wurtzite AlN in P63mc, Zn on Al's site next to a vacancy of Al, charge -1, spin 3/2, about Cs symmetry, nucleus: Al with 4 N at 1.87 to 1.89 Å, 3.75 Å from the atom with the most spin, mean of 2 alike by r²SCAN on HSE06 geometries (remark: the isotropic part lacks core polarization) -> a$_{iso}$(²⁷Al) -8.87 MHz, ²⁷Al anisotropic hyperfine constant b (A∥ = a + 2b) 0.29 MHz